Computed values

## MgY3GaSi (space group No. 139)
LDA results
remark: doubtful: it includes the strain energy of another functional's geometry
mixing energy relative to MgY3Ga2 and MgY3Si2 in the P4/mmm structure: -0.093 meV per atom